## Gd-substituted polar orthorhombic Hf0.75Zr0.25O2 with Gd on 6.25% of cation sites and 1.56% of the O sites vacant to compensate it, fully relaxed, one Hf23Zr7Gd2O63 special quasirandom structure (SQS), single-domain, x_1 along the long axis and x_3 along P, with P referenced to fluorite
GGA-PBEsol results
remark: not checked against measurements
piezoelectric strain coefficient d33: -2.3 pm/V
piezoelectric strain coefficient d31: -1.9 pm/V
piezoelectric strain coefficient d32: -2.4 pm/V
piezoelectric strain coefficient d15: -2.4 pm/V
piezoelectric strain coefficient d24: 8.2 pm/V
effective d33,f of a film clamped by its substrate, along c: -3.72 pm/V

## wurtzite GaN alloyed with Li and Ta at 16.7% and 16.7% of the cation sites, respectively, 0 GPa, Ga32Li8Ta8N48 quasirandom supercell, single configuration, one polar domain
r²SCAN results
remark: the same calculation in r2SCAN+rVV10 missed its lab check; functionals disagree widely
piezoelectric strain coefficient d33: 6.7 pm/V
effective d33,f of a film clamped by its substrate, along c: 4.53 pm/V

## polar orthorhombic (Pca21) HfO2 with Sr on 6.25% of the cation sites and Nb on 12.5% of the cation sites, stress-free, one quasi-random Hf26Nb4Sr2O64 cell, single domain, axis 1 the long one and 3 along the polarization as counted from fluorite
GGA-PBEsol results
remark: not checked against measurements
piezoelectric strain coefficient d33: -0.6 pm/V
piezoelectric strain coefficient d31: -5.3 pm/V
piezoelectric strain coefficient d32: -2.7 pm/V
piezoelectric strain coefficient d15: -2.2 pm/V
piezoelectric strain coefficient d24: 11.3 pm/V
effective d33,f of a film clamped by its substrate, along c: -3.02 pm/V

## polar orthorhombic (Pca21) Hf0.5Zr0.5O2 with Ga on 3.12% of the cation sites and F on 1.56% of the anion sites, fully relaxed, one Zr16Hf15GaO63F special quasirandom structure (SQS), single-domain, x_1 along the long axis and x_3 along P, with P referenced to fluorite
DFT-LDA results
remark: not checked against measurements
piezoelectric strain coefficient d33: -2.9 pm/V
piezoelectric strain coefficient d31: -1.9 pm/V
piezoelectric strain coefficient d32: -2.2 pm/V
piezoelectric strain coefficient d15: -3.1 pm/V
piezoelectric strain coefficient d24: 8.7 pm/V
effective d33,f of a film clamped by its substrate, along c: -4.28 pm/V

## polar orthorhombic (Pca21) HfO2 with La on 12.5% of the cation sites and F on 6.25% of the anion sites, fully relaxed, one Hf28La4O60F4 special quasirandom structure (SQS), single-domain, x_1 along the long axis and x_3 along P, with P referenced to fluorite
GGA-PBEsol results
remark: not checked against measurements
piezoelectric strain coefficient d33: -1.3 pm/V
piezoelectric strain coefficient d31: -3.5 pm/V
piezoelectric strain coefficient d32: -1.3 pm/V
piezoelectric strain coefficient d15: -2.2 pm/V
piezoelectric strain coefficient d24: 7.6 pm/V
effective d33,f of a film clamped by its substrate, along c: -2.95 pm/V

## Hf0.5Zr0.5O2:(Sc,V) in the polar Pca2₁ phase, on 9.38% and 9.38% of cation sites respectively, fully relaxed, one Hf13Zr13Sc3V3O64 special quasirandom structure (SQS), single-domain, x_1 along the long axis and x_3 along P, with P referenced to fluorite
r²SCAN+rVV10 results
remark: not checked against measurements; uncertain, as one strain is very soft; functionals disagree widely
piezoelectric strain coefficient d33: -2.9 pm/V

## Ca-substituted polar orthorhombic Hf0.75Zr0.25O2 with Ca on 6.25% of cation sites and 3.12% of the O sites vacant to compensate it, fully relaxed, one Hf23Zr7Ca2O62 special quasirandom structure (SQS), single-domain, x_1 along the long axis and x_3 along P, with P referenced to fluorite
r²SCAN results
remark: not checked against measurements
piezoelectric strain coefficient d33: -1.3 pm/V
piezoelectric strain coefficient d31: -2.1 pm/V
piezoelectric strain coefficient d32: -2.7 pm/V
piezoelectric strain coefficient d15: -2.8 pm/V
piezoelectric strain coefficient d24: 6.4 pm/V
effective d33,f of a film clamped by its substrate, along c: -2.78 pm/V

## wurtzite Al0.67Sc0.33N with Hf on 8.33% of the cation sites and C on 8.33% of the anion sites, stress-free, one quasi-random Al28Sc16Hf4C4N44 cell, single domain
HSE results
remark: the same calculation in r2SCAN+rVV10 missed its lab check
piezoelectric strain coefficient d33: 34.7 pm/V
piezoelectric strain coefficient d31: -11.9 pm/V
piezoelectric strain coefficient d15: -1.5 pm/V
effective d33,f of a film clamped by its substrate, along c: 17.05 pm/V

## Tb-substituted polar orthorhombic ZrO2 with Tb on 12.5% of cation sites and 3.12% of the O sites vacant to compensate it, fully relaxed, one Zr28Tb4O62 special quasirandom structure (SQS), single-domain, x_1 along the long axis and x_3 along P, with P referenced to fluorite
HSE results
remark: not checked against measurements; a more distorted form of the stress-free polar phase is lower
piezoelectric strain coefficient d33: -1.0 pm/V
piezoelectric strain coefficient d31: -1.1 pm/V
piezoelectric strain coefficient d32: -2.2 pm/V
piezoelectric strain coefficient d15: -0.7 pm/V
piezoelectric strain coefficient d24: 10.0 pm/V
effective d33,f of a film clamped by its substrate, along c: -2.08 pm/V